r2SCAN run on Sc2CuSe (Cmcm), (001) surface, 11.6 Å film finished: average DOS within approximately ±0.2 eV of the Fermi level = 0.547 states/eV per atom
r2SCAN run on Mg3Ir2RhSn3 (P-62m) finished: cell length a = 7.539 Å, lattice constant c = 3.268 Å
r2SCAN run on ZnN6 (P1), In substituting for Zn (InZn), on 1 of 4 sublattice sites finished: ΔE_sub = 1.5 eV
SevenNet-0 (machine-learned potential) run on TiZn6 (R-3m) finished: K_0 = 67 GPa
PBEsol run on La2MnRh4Ge3 (P-4m2) (remark: not the ground state) finished: average DOS within approximately ±0.4 eV of the Fermi level = 0.644 states/eV per atom, spin polarization near the Fermi level = -7.76 %, maximum site-projected spin moment = 3.432 μB
BEEF-vdW run on Zr4CuC2N (R-3m), neutral antisite Cu on the N sublattice (CuN), 32-atom supercell finished: average DOS within approximately ±0.4 eV of the Fermi level = 0.454 states/eV per atom
HSE06 run on TiMn2S6 (C2/m), 2D sheet, layer count 2 (remark: doubtful: this k-mesh is coarse for a metal) finished: ionization potential = 6.0 eV
r²SCAN+SOC run on (11-20) BaPdAs surface (P-6m2), film thickness 10.8 Å finished: vacuum work function = 3.3 eV
PBEsol+D3(BJ) run on (100) UIrSi3 surface (I4mm), film thickness 8.2 Å finished: magnetization M = 0.4 μB/atom
PBE0 run on double perovskite strontium aluminum niobate, Zr substituting for Sr (ZrSr), on 1 of 8 sublattice sites finished: calculated largest eigenvalue gap in the neighborhood of the Fermi level = 2.956 eV, calculated HOMO-LUMO energy gap ΔE_HL = 2.303 eV
HSE06 run on (100) NaMg2AlSe4 surface (I-42m), film thickness 15.7 Å finished: ionization potential = 6.3 eV
HSE06 run on In7As2Sb5 (P1), neutral Sb self-interstitial (Sb_i), 42-atom supercell (remark: doubtful: the step to a band edge, which was taken from another method's bands, may not hold here) finished: calculated HOMO-LUMO energy gap ΔE_HL = 0.161 eV